When monoclinic Cu₂NiSnS₄ (space group C2, no. 5) is calculated with r²SCAN, the bulk modulus B is 76 GPa. We ran r2SCAN+rVV10 on cubic Sr₂AgSb (space group Fm-3m, no. 225) and found that its bulk modulus B is 38 GPa. When monoclinic LaY₃Mg (space group C2/m, no. 12) is calculated with r²SCAN, the bulk modulus B is 37 GPa. When Ca5Pd2 (space group C2/c) is calculated with r²SCAN, the bulk modulus B is 32 GPa. We ran r2SCAN+U on monoclinic Ba₂Mn(PO₄)₂ (space group P2₁/c, no. 14) and found that its bulk modulus B is 70 GPa. We ran r²SCAN on orthorhombic Y₂Al₃Ge (space group Pmm2, no. 25) and found that its bulk modulus B is 74 GPa. When Sr4Ca (space group C2/m) is calculated with r²SCAN, the bulk modulus B is 12 GPa. We ran r²SCAN on hexagonal Mn₄ZnGaN₂ (space group P-6m2, no. 187) and found that its bulk modulus B is 85 GPa. When Bi2Se2S (space group Pnma) is calculated with r2SCAN+rVV10, the bulk modulus B is 36 GPa. We ran r²SCAN on rhombohedral Ta₃V₃Rh₂ (space group R32, no. 155) and found that its bulk modulus B is 233 GPa. When tetragonal WPd₆Zn (space group P4/mmm, no. 123) is calculated with r²SCAN, the bulk modulus B is 199 GPa. We ran r²SCAN on monoclinic Nd₂CoGe₂ (space group C2/m, no. 12) and found that its bulk modulus B is 70 GPa. We ran r2SCAN+U on orthorhombic CuCoF₇ (space group Imma, no. 74) and found that its bulk modulus B is 33 GPa. When V2Co3Rh3 (space group Pmmm) is calculated with r²SCAN, the bulk modulus B is 214 GPa. When trigonal CaSnWO₆ (space group P-31c, no. 163) is calculated with r²SCAN, the bulk modulus B is 106 GPa. We ran r2SCAN+rVV10 on monoclinic AuGa₅Te₈ (space group C2, no. 5) and found that its bulk modulus B is 37 GPa. When tetragonal CaLa₂S₄ (space group I-42d, no. 122) is calculated with r²SCAN, the bulk modulus B is 67 GPa. We ran r²SCAN on monoclinic MoO₃ (space group Pc, no. 7) and found that its bulk modulus B is 34 GPa. When Ta5Nb3 (space group P4/mmm) is calculated with r²SCAN, the bulk modulus B is 192 GPa. When monoclinic ScHf₂TaC₄ (space group P2/m, no. 10) is calculated with r²SCAN, the bulk modulus B is 247 GPa. We ran r²SCAN on NbFeNiRh (space group Pmmm) and found that its bulk modulus B is 215 GPa. When orthorhombic Cu₄Au₃Zn (space group Immm, no. 71) is calculated with r²SCAN, the bulk modulus B is 153 GPa. We ran r2SCAN+rVV10 on monoclinic C₃H₅BrCuN₃S (space group P2₁/c, no. 14) and found that its bulk modulus B is 16 GPa. When monoclinic SrCdB₂O₅ (space group C2/c, no. 15) is calculated with r²SCAN, the bulk modulus B is 94 GPa. When tetragonal ScTiGa (space group P4/nmm, no. 129) is calculated with r²SCAN, the bulk modulus B is 91 GPa. We ran r²SCAN on rhombohedral Cu₂TeSe (space group R3m, no. 160) and found that its bulk modulus B is 68 GPa. We ran r2SCAN+rVV10 on orthorhombic AuAlTe₂ (space group Ibam, no. 72) and found that its bulk modulus B is 24 GPa. When FeCoNiPt (space group Pmmm) is calculated with r²SCAN, the bulk modulus B is 212 GPa. We ran r²SCAN on tetragonal NdVO₄ (space group I4₁/amd, no. 141) and found that its bulk modulus B is 127 GPa. We ran r²SCAN on SrCaPtAg (space group Amm2) and found that its bulk modulus B is 48 GPa. When hexagonal Hf₃Ti₃CoTe₂ (space group P-62m, no. 189) is calculated with r²SCAN, the bulk modulus B is 128 GPa. We ran r²SCAN on hexagonal Ca₃AgAu₂In₃ (space group P-62m, no. 189) and found that its bulk modulus B is 59 GPa.